Crystal  Space group  Theory  Remark  Calculated band gap [eV]
La3Au2N  Cmcm  r2SCAN meta-GGA  -  0.0
Cd2HfNa3O6  C2/m  HSE06 hybrid DFT  -  0.2
NZP-type BaO24P6Zr4  -  HSE06 hybrid DFT  -  6.4
Fe2GeMn  F-43m  r2SCAN meta-GGA  -  0.0
Er2O2Se  P-3m1  HSE06 hybrid DFT  4f levels left out  3.1
YPt2AlSi  P4/nmm  r2SCAN meta-GGA  -  0.0
CsTlRu2O8  C2/m  HSE06 hybrid DFT  -  0.8
AmCl2Se2  C2/m  HSE06 hybrid DFT  -  1.4
C4H4Cl4O3  P2_1/c  HSE06 hybrid DFT  -  6.4
Br5Cl2Cs3Sr2  I4/mmm  r²SCAN+rVV10  -  4.9
Br6CdCsLa  P-31c  HSE06 hybrid DFT  -  4.7
AgCuF3  C2/m  HSE06 hybrid DFT  -  3.2
CaCdF8U  I-4m2  HSE06 hybrid DFT  -  3.4
CeO14P5  P1  r²SCAN+U  -  2.0
FSr  Fddd  r2SCAN meta-GGA  -  0.0
AuTi4Zn3  Pmma  r2SCAN meta-GGA  -  0.0
C22H13F  P2_1  r²SCAN+rVV10  -  2.5
Cs3CeBi2S6  C2/m  r²SCAN+rVV10  -  0.9
Ca2InAlF8  P2/m  HSE06 hybrid DFT  -  3.1
AlY3Zn3  C2/m  r2SCAN meta-GGA  -  0.0
I14K4La6Os  P4/mnc  r²SCAN+rVV10  -  0.0
AuBi2NpO8  P-1  HSE06 hybrid DFT  -  2.2
Ca3P2Pd4Sn2  P-3m1  HSE06 hybrid DFT  -  0.0
TlAlI4  P21/c  HSE06 hybrid DFT  -  4.3